| Crystal | Symmetry | Theory | λ⟨ω²⟩ (r2SCAN) [meV²] | α²F-weighted log-average phonon energy from r2SCAN [meV] | Thermodynamic critical magnetic field at 0 K [mT] |
|---|---|---|---|---|---|
| Sc2SbTe | P63/mmc | r²SCAN | 114 | 17.6 | 0 |